Crystal  Space group  Case  Theory  Remark  Result
Zr2VRe3  P63/mmc  -  PBE  -  formation energy -0.38 eV/atom
Hf3MoW2C3N3  P31m  -  PBE  -  theoretical band gap 0.00 eV
Hf2ZrC3  P-3m1  C-site Cl (Cl_C) (next to 3 Hf and 3 Zr), sublattice concentration 1/12  revPBE  -  density of states within about 0.4 eV of the Fermi level 0.186 states/eV per atom
Sn2S3Se  Cm  two-dimensional crystal, 1L nanosheet  MS2  doubtful  ionization energy 6.46 eV
SnGeHf2O6  -  two-dimensional crystal  PBEsol+SOC  doubtful  electron affinity 2.86 eV
TaAg  P4/nmm  (001) face, film 12.1 angstroms in thickness  WC  -  work function 4.66 eV
Pt3In7  Im-3m  neutral Pt interstitial, 40-atom cell, In-rich  PET-MAD-S 1.6 (machine-learned potential)  -  formation energy 2.10 eV
TaSiC2  R3m  (11-20) face, film 4.8 angstroms in thickness  PBE  doubtful: it includes the strain energy of another functional's geometry  surface energy 2.02 J/m2
ZrSn2SeS5  -  sheet  rSCAN  -  mean electron effective mass 0.69 m_e
CdSnF6  R-3  In substituting for Cd, 1 in 4  PBE+D3(BJ)  -  theoretical widest gap near the Fermi level 3.422 eV; theoretical gap between filled and empty levels 0.000 eV
B2NP  R3m  (11-20) face, film 8.7 angstroms in thickness  HSE03  -  theoretical band gap 0.87 eV
Zn2SSe  Cm  (010) face, film 7.8 angstroms in thickness  PBEsol  -  mean distance to the nearest neighbour 2.303 Å; distance between the film's outermost nuclei 6.330 Å; shortest distance between two atoms 2.251 Å
RhPd2  P-3m1  (0001) surface, 20.2 Å film  PBE  -  theoretical band gap 0.00 eV
MoC  -  slab cut parallel to the (11-20) plane, ≈7 Å thick, C → P substitution at the outermost C sites  PBE  -  work function 4.64 eV
TiMoSe2Te2  P-6m2  Se-site As (As_Se), -0.8% biaxial strain in the (0001) plane (indexed on the ordered cell), 1 in 8  PBE+D3(BJ)  -  substitution energy 1.07 eV
Ca6Ge2SO  Fm-3m  -  r2SCAN  -  volume 24.5 Å³/atom